tetragonal Ge4PbS5 (I4/mmm) by vdW-DF-C09 -> formation energy -0.55 eV/atom
hexagonal Cl3Mn2N3Sc2 (P-6m2) by SevenNet-l3i5 (machine-learned potential) -> formation energy -0.91 eV/atom
monoclinic Al2BGaN4 (Pm) by MACE-MPA-0+D3(BJ) (machine-learned potential) -> formation energy -1.05 eV/atom
rhombohedral Bi3S6Sb (R3m) by SCAN (remark: doubtful: it includes the strain energy of another functional's geometry) -> formation energy -0.27 eV/atom
Pd2HgSe3 (P-3m1) by optB86b-vdW (remark: doubtful: it includes the strain energy of another functional's geometry) -> formation energy -0.31 eV/atom
tetragonal HfO4Si (P-4m2) by DFT-PBEsol -> formation energy -2.77 eV/atom; vs experiment: HfO4Si (hafnon (zircon structure), I41/amd): formation enthalpy = -2050.6 kJ/mol, or -3.5422 eV/atom (298 K, drop solution calorimetry)
hexagonal Mn-Ga-Bi compound Mn6GaBi (P-6m2) by PET-OMat-S (machine-learned potential) -> formation energy 0.22 eV/atom
ferroelectric orthorhombic O2Zr by DFT-PBE (remark: doubtful: it includes the strain energy of another functional's geometry) -> formation energy -3.38 eV/atom; vs experiment: O2Zr (monoclinic, P21/c): formation enthalpy = -258.5 kcal/mol (298 K)
ClGaTe, sheet by PET-MAD-S 1.6 (machine-learned potential) -> formation energy -0.86 eV/atom
orthorhombic zirconium titanium molybdenum silicide ZrTi2MoSi8 (C222) by WC (remark: doubtful: it includes the strain energy of another functional's geometry) -> formation energy -0.60 eV/atom
BeHg3S3Se (R3m) by PET-OMAD-S (machine-learned potential) -> formation energy -0.30 eV/atom
GeSb2Se2Te2, sheet by RPBE (remark: doubtful: it includes the strain energy of another functional's geometry) -> formation energy -0.12 eV/atom
monoclinic sodium scandium zinc phosphide NaScZn4P4 (P2/m) by DFT-PBEsol -> formation energy -0.53 eV/atom
TaNb3CP3 (R3m) by DFT (LDA) (remark: doubtful: it includes the strain energy of another functional's geometry) -> formation energy -0.65 eV/atom
rhombohedral ordered Sc0.4In0.2Al0.4N (R3m) by DFT-PBEsol -> formation energy -1.23 eV/atom
tetragonal LaLiO12Pb2Ti4 (I4/mmm) by DFT (LDA) -> formation energy -3.03 eV/atom
kesterite Cu2MgS4Sn by DFT-PBEsol -> formation energy -0.63 eV/atom
trigonal ordered MoS0.5Se1.5 (P3m1) by rev-vdW-DF2 (remark: doubtful: it includes the strain energy of another functional's geometry) -> formation energy -0.74 eV/atom
tetragonal barium hydride BaH2 (P42/mnm) by PBE+D3(BJ) (remark: doubtful: it includes the strain energy of another functional's geometry) -> formation energy -0.38 eV/atom; vs experiment: BaH2 (orthorhombic, Pnma): formation enthalpy = -171.5 kJ/mol, or -0.5925 eV/atom (298 K)
monoclinic Pt-Ag compound Pt3Ag5 (Pm) by DFT-PBEsol -> formation energy 0.01 eV/atom
NbWV2Si4 (Pmm2) by DFT-PBE (remark: doubtful: it includes the strain energy of another functional's geometry) -> formation energy -0.23 eV/atom
Lu-123 (Ba2Cu3LuO7) by MACE-MPA-0 (machine-learned potential) -> formation energy -1.96 eV/atom
trigonal AsGaInN (P3m1) by optB88-vdW -> formation energy 0.10 eV/atom
SrZrZn4Sb4 (P2/m) by MACE-MPA-0 (machine-learned potential) (remark: doubtful: it relaxed to a cell whose proportions differ from the given one's by over 8%) -> formation energy -0.28 eV/atom
tetragonal S2SeZn3 (I-4m2) by MACE-MPA-0 (machine-learned potential) -> formation energy -0.78 eV/atom
Sc5Al3N8 (P-6m2), P-6m2 order with 25% unlike pairs by PET-MAD-S 1.6 (machine-learned potential) -> formation energy -1.81 eV/atom
orthorhombic ordered Zr0.5Ti0.5Si (Pmn21) by PET-OMAD-S (machine-learned potential) -> formation energy -0.93 eV/atom
tetragonal Cd2InO2P (I4/mmm) by revTPSS (remark: doubtful: it includes the strain energy of another functional's geometry) -> formation energy -0.50 eV/atom
rhombohedral CdGeO6Zn4 (R3) by DFT (LDA) -> formation energy -1.58 eV/atom
tetragonal AlIn2PSb2 (I-4m2) by DFT-r2SCAN (remark: doubtful: it includes the strain energy of another functional's geometry) -> formation energy -0.26 eV/atom
rhombohedral ordered YSc0.5In0.5N2 (R3m) by DFT-PBEsol -> formation energy -1.40 eV/atom
trigonal hafnium molybdenum nitride HfMoN2 (P-3m1) by DFT-PBEsol (remark: doubtful: it includes the strain energy of another functional's geometry) -> formation energy -1.24 eV/atom